r2SCAN predicts that Ca2La4PdPt5 in I4/mmm has a heat of formation of -1.0 eV per atom.

PET-MAD-S 1.6 (machine-learned potential) predicts that Ga4PBi3 in R3m has a heat of formation of -0.1 eV per atom.

rVV10 gives CuI6Sr2 in C2/m a heat of formation of -1.5 eV per atom.

PBEsol gives KSbTe2 in R3m a heat of formation of -0.5 eV per atom.

AM05 gives CoPtSi2 in Pmn21 (remark: doubtful: it includes the strain energy of another functional's geometry) a heat of formation of -0.7 eV per atom.

BLYP gives Ca2Ga3Mg in R-3m a heat of formation of -0.4 eV per atom.

PET-OMat-S (machine-learned potential) predicts that In4AlN3Sb2 in Cm has a heat of formation of 0.0 eV per atom.

r2SCAN predicts that AgCu8 in I4/mmm has a heat of formation of 0.0 eV per atom.

r2SCAN predicts that CuInPd2 in Fm-3m has a heat of formation of -0.4 eV per atom.

PBEsol gives discandium carbide in Fd-3m a heat of formation of -0.5 eV per atom.

r2SCAN+rVV10 gives Ca2MnO3 in P-3m1 a heat of formation of -2.8 eV per atom.

PBEsol predicts that VFe2Ni in R-3m has a heat of formation of 0.1 eV per atom.